{"compound": "H interstitial near the Si(001) interface with Si4O5N2", "system": "1.3 Å into the Si from interface 1, bonded to 1 N at charge +1, bonded to 1 Si at charge -1", "method": "TASK", "remark": "one site in one model; one charge is only metastable; its rebonding leaves an atom further out short of a bond; its depth differs with its charge; the same calculation in HSE06 missed its lab check", "trap energy ET − EV for the +1/0 transition, referenced to the Si valence band [eV]": 1.07}
{"compound": "uncovered In0.5Ga0.5As (110) crystal face", "system": "etch step *AsH2 + *AsH → *As + AsH3(g) (AsH3 forming from AsH2 and a neighbouring AsH; once the site has reacted with 3 HBr), 1.46 nm² cell", "method": "transition-state theory on r²SCAN+rVV10", "remark": "not checked against measurements; a higher saddle may lie on the way; the alloy is an ordered stand-in; the initial surface may have a lower form", "base-10 logarithm of the rate constant k (s⁻¹) for crossing the activation barrier at 25 °C": -16.1, "base-10 logarithm of the rate constant k (s⁻¹) for crossing the activation barrier at 250 °C": -3.3, "base-10 logarithm of the rate constant k (s⁻¹) for crossing the activation barrier at 600 °C": 3.6}
{"compound": "the reaction HCHO* → HCO* + H* on Mo(110) precovered with 1.1 PhMe per nm²", "system": "1.75 nm² cell", "method": "rev-vdW-DF2", "remark": "this method missed its lab check on clean surfaces' barriers; the clean surface's cell may differ in width", "change in transition-state energy from the clean surface, with both energies relative to the gas [eV]": -0.03}
{"compound": "gas-phase insertion NbH3Cp2 + SiF2 → NbH2(SiHF2)Cp2", "method": "transition-state theory with Eckart tunneling on ωB97M-V//ωB97X-D3(BJ)", "remark": "this method missed its lab check on rates; overstated, as the saddle lies below the reactants; may be far slower at low pressure", "base-10 logarithm of the limiting high-pressure rate constant k∞ in cm³ molecule⁻¹ s⁻¹ at 100 °C": -15.8, "base-10 logarithm of the limiting high-pressure rate constant k∞ in cm³ molecule⁻¹ s⁻¹ at 200 °C": -15.7, "base-10 logarithm of the limiting high-pressure rate constant k∞ in cm³ molecule⁻¹ s⁻¹ at 300 °C": -15.5, "base-10 logarithm of the limiting high-pressure rate constant k∞ in cm³ molecule⁻¹ s⁻¹ at 400 °C": -15.4}
{"compound": "the gas-phase abstraction SiH3N(CH3)2 + O → SiH3N(CH2)(CH3) + OH", "method": "transition-state theory with Eckart tunneling on PBE0-D3(BJ)//ωB97X-D3(BJ)", "base-10 logarithm of the limiting high-pressure rate constant k∞ in cm³ molecule⁻¹ s⁻¹ at 100 °C": -9.3, "base-10 logarithm of the limiting high-pressure rate constant k∞ in cm³ molecule⁻¹ s⁻¹ at 200 °C": -9.6, "base-10 logarithm of the limiting high-pressure rate constant k∞ in cm³ molecule⁻¹ s⁻¹ at 300 °C": -9.9, "base-10 logarithm of the limiting high-pressure rate constant k∞ in cm³ molecule⁻¹ s⁻¹ at 400 °C": -10.1}
{"compound": "hydrogen-free a-SiOC containing 9 at.% carbon (Si42C10O64 cell)", "system": "reaction Si-O + CH3OH → Si-OCH3 + H-O of one molecule with one Si-O bond, at one 1.67 Å bond picked for a low transition state, with the attacked Si bonded to 4 O, and the leaving O to 2 Si at an angle of 158° to the bond", "method": "r²SCAN+rVV10", "remark": "the glass is a bond-switching model", "ZPE correction to the barrier measured from the separated reactants (free gas and empty glass) [eV]": 0.01, "ΔZPE of reaction (vs. free molecule + bare glass) [eV]": 0.06}
{"compound": "Si (silicon)", "system": "N interstitial defect paired with S on a lattice site, charge 0, Cs symmetry, local vibrational mode: the highest of 3", "method": "DFT-r2SCAN", "remark": "a nearby empty level may soften the modes too much; may depend on the cell's size and k-points", "change in harmonic vibrational frequency on ¹⁵N labelling of the ¹⁴N atom of the defect [cm⁻¹]": -28.6}
{"compound": "gaseous ZrCl4(C2H4)", "system": "name: tetrachloro(ethylene)zirconium", "method": "binary-encounter-Bethe (BEB) theory on G0W0 levels//ωB97X-D3(BJ)", "remark": "not checked against measurements", "total ionization cross section at an incident electron energy of 12 eV [Å²]": 0.205, "total ionization cross section at an incident electron energy of 15 eV [Å²]": 3.13, "total ionization cross section at an incident electron energy of 20 eV [Å²]": 8.82, "total ionization cross section at an incident electron energy of 30 eV [Å²]": 16.3, "total ionization cross section at an incident electron energy of 50 eV [Å²]": 22.1, "total ionization cross section at an incident electron energy of 70 eV [Å²]": 23.1}
{"compound": "clean anatase TiO2(101)", "system": "reaction N2H4 → NHNH2* + H* (dissociative adsorption), 1.16 nm² cell", "method": "HSE06-D3(BJ)//r²SCAN+rVV10", "calculated thin-slab Eg including surface states prior to reaction [eV]": 4.04, "highest occupied orbital energy E_HOMO of the unreacted slab (vacuum level at zero) [eV]": -8.58, "slab LUMO energy relative to vacuum before the reaction step [eV]": -4.55, "calculated energy gap of the thin slab including surface states at the reaction's saddle point [eV]": 3.26, "calculated band gap of the thin slab with adsorbed products (surface states included) [eV]": 3.01}
{"compound": "lithium- and hafnium-codoped wurtzite GaN, with 12.5% and 25% of cation sites occupied, respectively", "system": "stress-free, one quasi-random Ga30Hf12Li6N48 cell, uniform polarization reversal through the layered hexagonal structure", "method": "DFT-PBEsol", "remark": "the same calculation in r2SCAN+rVV10 missed its lab check; real films switch at far lower fields", "intrinsic coercive field from the maximum slope of the switching path, forward [MV/cm]": 12.2, "intrinsic Ec from the steepest slope of the path (backward) [MV/cm]": 13.1}
{"compound": "zinc-blende ZnS", "space_group": "F-43m", "system": "Ti interstitial defect", "method": "DFT-r2SCAN", "remark": "the guest may have taken a host atom's site", "shortest Ti–S separation, defect charge 0 [Å]": 2.48}
{"compound": "SiI3CH3 on the Si-terminated (110) surface of Mo5Si3", "method": "r²SCAN+rVV10//rev-vdW-DF2", "remark": "the same calculation in rev-vdW-DF2 missed its lab check", "adsorption energy E_ads (negative = bound) [eV]": -0.88, "formation energy referenced to gas-phase CH4, SiH4, HI and H2 [eV]": -2.91}